First-principles data

PET-OMat-S (machine-learned potential) run on In2B2PAs3 (space group Cm), neutral As(B) (site 1 of 2), 32 atoms per supercell, pure elements as reference finished: formation energy = 0.09 eV
optB86b-vdW run on monoclinic double perovskite MgLa2HfO6, N(O) (site 1 of 3), 1/24 substitution finished: computed widest gap near the Fermi level = 3.282 eV, computed gap between filled and empty levels = 0.541 eV